DFT results

Q: What does PBE, averaged at 300 K give for LiBa2AgAs2 in P-6m2, no. 187?
A: The mean hole mass is 0.271 mₑ.

Task: estimate the r2SCAN, averaged at 300 K result for PbV2O6 in P-31m, no. 162.
Answer: mean hole mass 0.63 mₑ

Q: What does a calculation of effective masses (r2SCAN on HSE06's structure, without spin-orbit coupling) give for CdZnSi2As4 in I-4?
A: The mean hole mass is 0.41 mₑ, the density-of-states mass of the electrons is 0.10 mₑ, the electron mass in the lightest direction is 0.11 mₑ, the electron mass in the heaviest direction is 0.11 mₑ, the electrons' distance to the next band at their edge is 0.28 eV and the density-of-states mass of the holes is 0.53 mₑ.

Q: What does a calculation of effective masses (r2SCAN on HSE06's structure, without spin-orbit coupling) give for PtGeS in P213?
A: The mean hole mass is 0.36 mₑ, the density-of-states mass of the electrons is 5.79 mₑ, the electron mass in the lightest direction is 1.85 mₑ, the electron mass in the heaviest direction is 1.85 mₑ, the electrons' distance to the next band at their edge is 0.36 eV and the density-of-states mass of the holes is 2.04 mₑ.

Q: What does r2SCAN+D4, averaged at 300 K give for AlGeTe3 in P-1, no. 2?
A: The mean hole mass is 0.96 mₑ.

Task: estimate the r2SCAN+D4, averaged at 300 K result for Ge2Te3I4 in R-3m.
Answer: mean hole mass 0.88 mₑ

Q: What does r2SCAN, averaged at 300 K give for AgCuS in Cmcm, no. 63?
A: The mean hole mass is 0.52 mₑ.

Task: estimate the r2SCAN+rVV10, averaged at 300 K result for AgIn3Se5 in C222, no. 21.
Answer: mean hole mass 1.08 mₑ

Task: estimate the r2SCAN+U, averaged at 300 K result for double perovskite Tl2NiMnO6.
Answer: mean hole mass 1.52 mₑ

Task: estimate the r2SCAN, averaged at 300 K result for MgGa(CN2)N in P3m1, no. 156.
Answer: mean hole mass 2.65 mₑ

Q: What does r2SCAN, averaged at 300 K give for SbSBr in Pnma, no. 62?
A: The mean hole mass is 1.04 mₑ.

Task: estimate the r2SCAN, averaged at 300 K result for Ge2SiC3 in Cmc21, no. 36.
Answer: mean hole mass 0.88 mₑ

Task: estimate the r2SCAN, averaged at 300 K result for TeS2 in C2.
Answer: mean hole mass 0.69 mₑ

Task: estimate the r2SCAN+rVV10, averaged at 300 K result for AcMgSnH in P3m1.
Answer: mean hole mass 0.91 mₑ

Task: estimate the r2SCAN, averaged at 300 K result for LaFeN2 in P3121, no. 152.
Answer: mean hole mass 4.42 mₑ

Q: What does r2SCAN, averaged at 300 K give for BaCdTe2 in Pnma, no. 62?
A: The mean hole mass is 0.66 mₑ.

Task: estimate the r2SCAN+rVV10, averaged at 300 K result for MnSbS2Br in C2/m, no. 12.
Answer: mean hole mass 0.86 mₑ

Task: estimate the r2SCAN+rVV10, averaged at 300 K result for Cs2AuSbCl6 in Fm-3m, no. 225.
Answer: mean hole mass 0.31 mₑ

Q: What does r2SCAN, averaged at 300 K give for NiCr2Se2S2 in C2/m, no. 12?
A: The mean hole mass is 0.70 mₑ.

Task: estimate the r2SCAN+rVV10, averaged at 300 K result for Li3AuS2 in P42/mcm, no. 132.
Answer: mean hole mass 0.51 mₑ

Task: estimate the a calculation of effective masses (r2SCAN on HSE06's structure, without spin-orbit coupling) result for LaTaON2 perovskite in Imma, no. 74.
Answer: mean hole mass 1.41 mₑ, density-of-states mass of the electrons 0.53 mₑ, electron mass in the lightest direction 0.14 mₑ, electron mass in the heaviest direction 4.17 mₑ, electrons' distance to the next band at their edge 0.12 eV and density-of-states mass of the holes 1.92 mₑ

Q: What does r2SCAN+rVV10, averaged at 300 K give for AgIn2Te3I in P1, no. 1?
A: The mean hole mass is 0.59 mₑ.

Q: What does r2SCAN, averaged at 300 K give for SiO2 in Fd-3m, no. 227?
A: The mean hole mass is 1.79 mₑ.

Q: What does r2SCAN+D4, averaged at 300 K give for BiCl3 in Pnnm, no. 58?
A: The mean hole mass is 1.38 mₑ.

Q: What does r2SCAN+rVV10, averaged at 300 K give for Na2SrSbH in P42/mmc?
A: The mean hole mass is 0.41 mₑ.

Task: estimate the a calculation of effective masses (r2SCAN on HSE06+D3's structure, without spin-orbit coupling) result for InGaTe2 in R3m, no. 160.
Answer: mean hole mass 0.21 mₑ, density-of-states mass of the electrons 1.15 mₑ, electron mass in the lightest direction 0.27 mₑ, electron mass in the heaviest direction 0.51 mₑ, electrons' distance to the next band at their edge 0.56 eV and density-of-states mass of the holes 0.36 mₑ

Q: What does r2SCAN+rVV10, averaged at 300 K give for HgReO4 in P21/c, no. 14?
A: The mean hole mass is 3.23 mₑ.

Q: What does r2SCAN+D4, averaged at 300 K give for Cd3Se2Br2 in P-4m2, no. 115?
A: The mean hole mass is 1.06 mₑ.

Q: What does r2SCAN, averaged at 300 K give for CuHgSI in Pna21, no. 33?
A: The mean hole mass is 1.486 mₑ.

Q: What does r2SCAN, averaged at 300 K give for BaSiN2 in Cmce, no. 64?
A: The mean hole mass is 0.98 mₑ.

Task: estimate the a calculation of effective masses (r2SCAN on HSE06's structure, without spin-orbit coupling) result for Li8SnO6 in R-3.
Answer: mean hole mass 3.04 mₑ, density-of-states mass of the electrons 0.62 mₑ, electron mass in the lightest direction 0.57 mₑ, electron mass in the heaviest direction 0.67 mₑ, electrons' distance to the next band at their edge 3.70 eV and density-of-states mass of the holes 11.06 mₑ

Q: What does PBE, averaged at 300 K give for KSbS2 in C2/c?
A: The mean hole mass is 1.38 mₑ.